cubic AuCu₄Er(1 1 1) surface [F-43m], outermost layer 3 Cu, subsurface Au and, on the other side, outermost layer Er, subsurface Cu by r2SCAN → mean surface energy 1.57 J/m², mean tensile surface stress averaged over directions 1.7 N/m
YNi<sub>6</sub>Si<sub>6</sub> (001) surface [No. 117], terminated by Y over 2 Si and, on the other side, terminated by 2 Si over 2 Ni by r2SCAN → mean surface energy 1.64 J/m², mean tensile surface stress averaged over directions 2.8 N/m